Computed values

crystal & symmetry & functional & mean electron mass [m_e] \\
\hline
alpha-ZrNCl & - & r2SCAN+rVV10 & 0.57 \\
monoclinic Cd2 Na2 O6 Os1 & C2/m & r²SCAN & 0.75 \\
triclinic C$_{15}$H$_{11}$FO & P-1 & r2SCAN+rVV10 & 8.20 \\
monoclinic Br7 Ga3 Hf1 & Cm & r2SCAN+rVV10 & 2.00 \\
triclinic C$_{26}$H$_{34}$N$_2$O$_4$ & P-1 & r2SCAN+rVV10 & 49.00 \\
monoclinic Bi2 Se4 V1 & C2/m & r2SCAN+rVV10 & 0.37 \\
monoclinic Ba1 I4 Sn1 & C2/m & r2SCAN+rVV10 & 0.48 \\
monoclinic As1 P2 Sr2 Zn2 & C2/m & r²SCAN & 0.45 \\
monoclinic S4 Sn1 Tl4 & P2$_1$/c & r2SCAN+rVV10 & 0.68 \\
monoclinic Ca3 Li4 N6 Si2 & C2/m & r²SCAN & 0.72 \\
cubic ordered Ga$_{0.75}$Al$_{0.25}$N & P-43m & r²SCAN & 0.23 \\
monoclinic O6 Pr2 Rh1 Sc1 & P2$_1$/c & r²SCAN & 1.10 \\
monoclinic Na2 Pu1 Sc1 Te4 & P2/m & r2SCAN+rVV10 & 8.70 \\
tetragonal Ac2 Ba1 O5 Zn1 & I4/mcm & r²SCAN & 0.83 \\
monoclinic Mn1 O4 Pt1 & P2$_1$/c & r2SCAN+U & 1.00 \\
orthorhombic O4 Ra2 Th1 & Pbam & r²SCAN & 0.50 \\
Sc2OCl2 & C2/m & r2SCAN+rVV10 & 6.10 \\
tetragonal Ag1 In1 S4 Si1 & I-4 & r²SCAN & 0.30 \\
InAl3N4 & Cm & r²SCAN & 0.27 \\
trigonal K2 Li12 Te7 & P-3 & r²SCAN & 0.95 \\
cubic Bi5 Cu1 S8 & F-43m & r2SCAN+rVV10 & 0.32 \\
orthorhombic Ag2 Dy1 Tb1 Te4 & Cmm2 & r2SCAN+rVV10 & 0.50 \\
tetragonal Cl4 I2 Zn3 & P-4m2 & r2SCAN+rVV10 & 0.39 \\
CsH3P2O7·H2O & P-1 & r²SCAN & 0.51 \\
orthorhombic C$_4$H$_6$N$_4$O$_2$ & Cmcm & r2SCAN+rVV10 & 2.00 \\
NdTbO2(CN2) & P3m1 & r²SCAN & 0.85 \\
orthorhombic F7 K1 Yb2 & Cmmm & r²SCAN & 42.00 \\
monoclinic Cl6 Mn1 Na3 & P2$_1$/c & r2SCAN+U & 20.00 \\
rhombohedral Li2 O7 P2 Pb1 & R32 & r²SCAN & 1.60 \\
triclinic Ag2 Ba1 Ge1 S1 Te3 & P1 & r2SCAN+rVV10 & 0.46 \\
Li3MnPtO6 & C2 & r²SCAN & 4.80 \\
triclinic C$_{12}$H$_{13}$CdCl$_2$N$_5$ & P-1 & r2SCAN+rVV10 & 4.90 \\